| crystal | space group | theory | calculated VBM–CBM gap [eV] |
|---|---|---|---|
| BiAlMo2Nb4 | Pmmm, #47 | HSE06 | 0.00 |